Crystal	System	Functional	Remark	Result
interstitial H near the interface of ZrO2/SiO2 on Si(001)	2.4 Å into the amorphous ZrO2 from interface 2, the first interface of SiO2 with ZrO2, bonded to 1 O at charge +1, bonded to 2 Zr at charge -1	HSE06	one site in one model	total spin magnetic moment (q = +1) 0.00 μ_B; d_min of the H atom (bond to O, q = +1) 0.963 Å; IAO charge of the H atom, charge state +1 0.40 e
N vacancy near the SiO2/GaN interface, polar faces of GaN	3.2 Å into the GaN from interface 2, the N face, (000-1), of GaN against SiO2, at a site bonded to 4 Ga	HSE06	one site in one model	total spin magnetic moment (q = +1) 0.00 μ_B; minimum Ga–Ga distance across the vacancy (q = +1) 3.03 Å
O vacancy next to 2 substitutional N on 2 neighboring O sites, near the interface of amorphous SiO2 on amorphous InGaZnO4	6.4 Å into the amorphous InGaZnO4 from interface 1	HSE06	one site in one model	total spin magnetic moment (q = +2) 0.00 μ_B
Ge dangling bond (backed by three Si) with N in place of the Ge near the interface of SiO2 on relaxed Si0.75Ge0.25(001)	0.6 Å into the Si0.75Ge0.25 from interface 2	HSE06	one site in one model	total spin magnetic moment (q = 0) 0.00 μ_B; d_min of the N atom (bond to Si, q = 0) 1.759 Å; IAO charge of the N atom, charge state 0 -1.00 e
oxygen-vacancy–fluorine complex near the interface of an amorphous Al2O3 film on amorphous SiO2	2.6 Å into the amorphous Al2O3 from interface 1	HSE06	one site in one model	total spin magnetic moment (q = -1) 0.00 μ_B; d_min of the F atom (bond to Al, q = -1) 1.717 Å; IAO charge of the F atom, charge state -1 -0.50 e
interstitial H near the interface of Al2O3 on Ge(001)	0.2 Å into the Ge from interface 1, the upper (001) face of Ge against Al2O3, bonded to 1 O at charge +1, bonded to 1 Ge at charge -1	HSE06	one site in one model	total spin magnetic moment (q = 0) 1 μ_B; d_min of the H atom (bond to Ge, q = 0) 1.524 Å; IAO charge of the H atom, charge state 0 -0.05 e; Hirshfeld spin moment of the Ge atom carrying the most spin, charge state 0 0.24 μ_B
an N vacancy with added F near the interface of Si3N4 on the polar faces of GaN	6.0 Å into the GaN from interface 2, the N face, (000-1), of GaN against Si3N4	HSE06	one site in one model	total spin magnetic moment (q = 0) 0.00 μ_B; d_min of the F atom (bond to Ga, q = 0) 1.891 Å; IAO charge of the F atom, charge state 0 -0.46 e
near-interfacial O vacancy in the Al2O3/GaAs(001) heterostructure (As-terminated substrate)	1.8 Å into the amorphous Al2O3 from interface 1, the upper As-terminated (001) face of GaAs against Al2O3, at a site bonded to 3 Al	HSE06	one site in one model	total spin magnetic moment (q = -2) 0.00 μ_B; minimum Al–Al distance across the vacancy (q = -2) 2.63 Å
Ga-site vacancy close to the HfO2/GaN(0001) interface	1.6 Å into the GaN from interface 2, the N face, (000-1), of GaN against HfO2, at a site bonded to 4 N	HSE06	one site in one model	total spin magnetic moment (q = +3) 0.00 μ_B; minimum N–N distance across the vacancy (q = +3) 1.10 Å
Sb on Si's site near the interface of pseudomorphic Si0.75Ge0.25 on Si(001)	2.0 Å into the Si from interface 1, at a site bonded to 4 Si	HSE06	one site in one model	total spin magnetic moment (q = +1) 0.00 μ_B; d_min of the Sb atom (bond to Si, q = +1) 2.555 Å; IAO charge of the Sb atom, charge state +1 0.30 e
an O vacancy with added NH near the interface of amorphous HfO2 on monolayer WS2	1.1 Å into the amorphous HfO2 from interface 1	HSE06+D3(BJ)	one site in one model	total spin magnetic moment (q = +1) 1 μ_B; Hirshfeld spin moment of the N atom carrying the most spin, charge state +1 0.70 μ_B
oxygen-vacancy–nitrogen complex near the interface of an amorphous Al2O3 film on amorphous InGa3Zn2O8	1.2 Å into the amorphous Al2O3 from interface 1	HSE06	one site in one model; the passivant doesn't stay bonded at the defect	total spin magnetic moment (q = +4) 1 μ_B; d_min of the N atom (bond to O, q = +4) 1.140 Å; IAO charge of the N atom, charge state +4 0.18 e; Hirshfeld spin moment of the N atom carrying the most spin, charge state +4 0.60 μ_B
interstitial hydrogen near the interface between amorphous Al2O3 and the underlying amorphous Si3N4	2.3 Å into the amorphous Si3N4 from interface 2, bonded to 1 N at charge +1, bonded to 1 Al + 1 Si at charge -1	HSE06	one site in one model; its depth differs with its charge	total spin magnetic moment (q = -1) 0.00 μ_B; d_min of the H atom (bond to Si, q = -1) 1.504 Å; IAO charge of the H atom, charge state -1 -0.23 e
Ga vacancy with added 2 H near the interface of Si3N4 on the polar faces of Al0.25Ga0.75N	3.2 Å into the Al0.25Ga0.75N from interface 1, the metal face, (0001), of Al0.25Ga0.75N against Si3N4	HSE06	one site in one model	total spin magnetic moment (q = -1) 0.00 μ_B
V_N+F defect near the interface of a pseudomorphic Al0.25Ga0.75N film on GaN(0001)	1.6 Å into the Al0.25Ga0.75N from interface 2, the N face, (000-1), of GaN against Al0.25Ga0.75N	HSE06	one site in one model	total spin magnetic moment (q = +1) 1 μ_B; d_min of the F atom (bond to Al, q = +1) 1.788 Å; IAO charge of the F atom, charge state +1 -0.46 e; Hirshfeld spin moment of the Ga atom carrying the most spin, charge state +1 0.27 μ_B
single C atom on a pristine freestanding h-BN monolayer	where it lands	HSE06-D3(BJ) on r²SCAN+rVV10 geometries	-	net magnetic moment 2 μ_B; computed Γ-point band gap (72-atom sheet supercell) 3.54 eV